Compound	Case	Functional	Remark	0 K thermochemical threshold energy [eV]
gas-phase dissociative ionization e⁻ + Hf(NMe2)3(OiPr) → Hf(NMe2)2(OiPr) + NMe2⁺ (rearranged) + 2 e⁻	-	B2GP-PLYP-D3(BJ)//ωB97X-D3(BJ)	not checked against measurements	9.89
gas-phase dissociative electron attachment e⁻ + Pd(OH)(hfac) → Pd(hfac)⁻ + OH	hfac: hexafluoroacetylacetonato	B2GP-PLYP-D3(BJ)//ωB97X-D3(BJ)	not checked against measurements	0.37
gas-phase dissociative ionization e⁻ + BH2(NMe2) → BH2 + NMe2⁺ (rearranged) + 2 e⁻	-	r2SCAN-D4//ωB97X-D3(BJ)	not checked against measurements	11.31
gas-phase ion-pair formation e⁻ + Si(OMe)3(dmae) → Si(OMe)2(dmae)⁺ + OCH3⁻ + e⁻	dmae: 2-dimethylaminoethoxo	PBE0-D3(BJ)//ωB97X-D3(BJ)	not checked against measurements	7.40